Simulation summary

hafnium palladium antimonide Hf₂PdSb₃ (#115)
functional: DFT (PBEsol)
formation energy: -0.53 eV per atom

Sc₈Si₇O₂₄(PO₄) (#8)
functional: DFT (PBEsol)
formation energy: -3.16 eV per atom

tin niobium oxide SnNbO₄ (#15)
functional: DFT (r2SCAN)
formation energy: -2.34 eV per atom

Ag₁₆AuIn₁₅Te₂₄Se₈ (#1)
functional: r2SCAN+rVV10
formation energy: -0.33 eV per atom

Ag₂Ga₂Se₃S (#5)
functional: HSE06+D3
formation energy: -0.55 eV per atom

Y3HfN4 (R-3m)
functional: DFT (r2SCAN)
formation energy: -1.97 eV per atom

Zn(C₄H₆N₂)(HPO₃) (#14)
functional: r2SCAN+rVV10
formation energy: -0.63 eV per atom

Ge₂Sb₂Se₅ (#164)
functional: r2SCAN+rVV10
formation energy: -0.23 eV per atom

manganese palladium selenide MnPd₁₅Se₃₂ (#2)
functional: DFT (r2SCAN)
formation energy: -0.33 eV per atom

alpha-CsSO2F (Pnma)
functional: r2SCAN+rVV10
formation energy: -1.97 eV per atom

Sc₂GeSe₄ (#227)
functional: r2SCAN+rVV10
formation energy: -1.39 eV per atom

Cu2Mg(PO4)2 (P1)
functional: r2SCAN+U+rVV10
formation energy: -2.15 eV per atom